OFR2 gives HfSb2 [Pnma] an average DOS within approximately ±0.4 eV of the Fermi level of 0.228 states/eV per atom.
r²SCAN gives LiMg3Hf4Co6 [Pm] (remark: doubtful: the average over energy may be far from the value at the Fermi level itself, and can even change the other way) an average DOS within approximately ±0.4 eV of the Fermi level of 0.768 states/eV per atom.
r²SCAN predicts that orthorhombic Ti12CO3N2 [No. 35] (at 10 GPa) has an average DOS within approximately ±0.4 eV of the Fermi level of 0.486 states/eV per atom.
optB88-vdW gives trigonal Pb4Sn5Si3 [No. 156] an average DOS within approximately ±0.4 eV of the Fermi level of 0.230 states/eV per atom.
PBEsol predicts that GaAl7N2As6 [Pm] has an average DOS within approximately ±0.4 eV of the Fermi level of 0.114 states/eV per atom.
r²SCAN gives orthorhombic Co3NiSi8 [No. 65] ((001) plane strained biaxially by -0.8%) an average DOS within approximately ±0.4 eV of the Fermi level of 0.262 states/eV per atom, a strain energy per atom of 1.799 meV per atom and an average in-plane stress (σ_xx + σ_yy)/2 (tensile > 0) of -2.795 GPa.
r²SCAN+rVV10 gives anticotunnite Mg2Si (at 12 GPa) an average DOS within approximately ±0.4 eV of the Fermi level of 0.150 states/eV per atom.
PBEsol predicts that orthorhombic NbTaAgSb3 [No. 24] (fixed CuTaNbSb3 cell) has an average DOS within approximately ±0.4 eV of the Fermi level of 0.511 states/eV per atom.
LAK predicts that monoclinic Cu5Sn2S7 [No. 5] ((100) plane strained biaxially by +2.4%) has an average DOS within approximately ±0.4 eV of the Fermi level of 0.417 states/eV per atom.
PBEsol gives tetragonal ZrGe5P8 [No. 82] an average DOS within approximately ±0.4 eV of the Fermi level of 0.286 states/eV per atom.
r²SCAN predicts that cubic ZnCa [No. 221] has an average DOS within approximately ±0.4 eV of the Fermi level of 0.639 states/eV per atom.
r²SCAN predicts that rhombohedral Pd2Ir7La3 [No. 166] has an average DOS within approximately ±0.4 eV of the Fermi level of 0.768 states/eV per atom.
BEEF-vdW gives monoclinic SnCu4GeTe6 [No. 8] (+0.5% axial strain in the [010] direction) an average DOS within approximately ±0.4 eV of the Fermi level of 0.230 states/eV per atom.
PBEsol predicts that YMn3Ga9 [C2/m] (+1.5% uniaxial strain along [001]) has an average DOS within approximately ±0.4 eV of the Fermi level of 0.640 states/eV per atom, a spin polarisation near the Fermi level of -12.82 %, a max. atomic spin moment m_s of 1.780 μB, a strain energy per atom of 1.324 meV per atom and an axial stress under uniaxial loading (tensile positive) of 1.792 GPa.
WC predicts that trigonal CuGe4 [No. 152] has an average DOS within approximately ±0.4 eV of the Fermi level of 0.412 states/eV per atom.
HSE06 predicts that trigonal NiGe4 [No. 152] has an average DOS within approximately ±0.4 eV of the Fermi level of 0.308 states/eV per atom.
rSCAN predicts that monoclinic Pt3MnSe8 [No. 12] has an average DOS within approximately ±0.4 eV of the Fermi level of 0.220 states/eV per atom, a spin polarisation near the Fermi level of 36.74 % and a max. atomic spin moment m_s of 3.532 μB.
SOGGA11 gives monoclinic Ni2Co2Ti3ZrGe4 [No. 6] an average DOS within approximately ±0.4 eV of the Fermi level of 0.755 states/eV per atom.
HSE06 gives monoclinic Zr4Si5Ge3 [No. 8] an average DOS within approximately ±0.4 eV of the Fermi level of 0.246 states/eV per atom.
BEEF-vdW gives tetragonal Co9B2Ge4 [No. 121] (+4.5% axial strain in the [001] direction) an average DOS within approximately ±0.4 eV of the Fermi level of 0.831 states/eV per atom, a spin polarisation near the Fermi level of -27.22 % and a max. atomic spin moment m_s of 0.696 μB.
GFN1-xTB (tight binding) gives trigonal W3NbS3Se5 [No. 156] (at 3 GPa) an average DOS within approximately ±0.4 eV of the Fermi level of 0.351 states/eV per atom.
r²SCAN predicts that monoclinic In5AgAuPd5 [No. 8] ((100) plane strained biaxially by -1%) has an average DOS within approximately ±0.4 eV of the Fermi level of 0.358 states/eV per atom, a strain energy per atom of 2.335 meV per atom and an average in-plane stress (σ_xx + σ_yy)/2 (tensile > 0) of -1.931 GPa.
PBEsol predicts that Au9CuNi2 [Cmmm] (on the lattice of Au9CuAg2) has an average DOS within approximately ±0.4 eV of the Fermi level of 0.695 states/eV per atom.
r²SCAN predicts that orthorhombic Pt6MnFe5 [No. 71] (remark: not the ground state) has an average DOS within approximately ±0.4 eV of the Fermi level of 0.564 states/eV per atom, a spin polarisation near the Fermi level of -50.98 % and a max. atomic spin moment m_s of 4.020 μB.
HISS gives Fe3Pd4Si [I4/mmm] (remark: not the ground state; doubtful) an average DOS within approximately ±0.4 eV of the Fermi level of 0.236 states/eV per atom.
r²SCAN+rVV10+SOC predicts that ZrB12 [Fm-3m] has an average DOS within approximately ±0.4 eV of the Fermi level of 0.096 states/eV per atom.
LDA gives triclinic Si6CSn4Ge [No. 1] ((010) plane strained biaxially by -0.5%) an average DOS within approximately ±0.4 eV of the Fermi level of 0.082 states/eV per atom, a strain energy per atom of 0.593 meV per atom and an average in-plane stress (σ_xx + σ_yy)/2 (tensile > 0) of -0.902 GPa.
HSE06 predicts that Co3RuAg6Cu6 [Pm] (-0.5% uniaxial strain along [100]) has an average DOS within approximately ±0.4 eV of the Fermi level of 0.289 states/eV per atom, a spin polarisation near the Fermi level of -18.82 % and a max. atomic spin moment m_s of 2.296 μB.
r²SCAN predicts that monoclinic Sn4Si7C [No. 6] ((010) plane strained biaxially by +2%) has an average DOS within approximately ±0.4 eV of the Fermi level of 0.125 states/eV per atom, a strain energy per atom of 8.609 meV per atom and an average in-plane stress (σ_xx + σ_yy)/2 (tensile > 0) of 3.117 GPa.
vdW-DF predicts that hexagonal Pb3Ti5 [No. 193] (-1.2% axial strain in the [0001] direction) has an average DOS within approximately ±0.4 eV of the Fermi level of 1.049 states/eV per atom.
PBEsol predicts that tetragonal YLaBa8S10 [No. 75] has an average DOS within approximately ±0.4 eV of the Fermi level of 0.253 states/eV per atom.
BEEF-vdW gives orthorhombic Pd4Co2Fe2As3P [No. 42] (under +1.2% shear between [010] and [001]) an average DOS within approximately ±0.4 eV of the Fermi level of 0.825 states/eV per atom.